Computed values

Within HISS, silicon on the hafnium site near the interface of o-Hf0.5Zr0.5O2(100) on a-SiO2 (6.3 Å inside o-Hf0.5Zr0.5O2 from interface #1, site with 7 O neighbours) (remark: one site in one model; involves a charge at which the stack's own anions bond to each other; the same calculation in HSE06 missed its lab check) is found to have a trap energy above the o-Hf0.5Zr0.5O2 valence band maximum, +2/0 transition of 1.68 eV.

Within LAK on r2SCAN geometries, an O atom (bonded to 2 Ga and 1 Zn at 1.83 to 1.97 Å) in Ga-Zn-O in the amorphous phase (Ga:Zn at. ratio 2:1) (melt-quench model no. 8, without defects) (remark: such values missed their lab check; a learned potential made the glass) is found to have an electric quadrupole coupling constant C_Q of the O-17 nucleus of 4.95 MHz.

Within HSE, Mg at an interstitial site in cubic ordered In0.25Al0.75P (P-43m) (chemically ordered alloy) (remark: the guest may have taken a host atom's site) is found to have a d_min(Mg–P), q = 0 of 2.35 Å.

aluminum and vanadium co-doped o-HfO2 (Pbcn), dopant contents 6.25% Al and 6.25% V of cation sites (zero external stress, random alloy modelled by one Hf28Al2V2O64 SQS) was studied in HSE06 on r2SCAN+rVV10 geometries (remark: not checked against measurements), where its theoretical bandgap (counting any defect levels) equals 3.49 eV.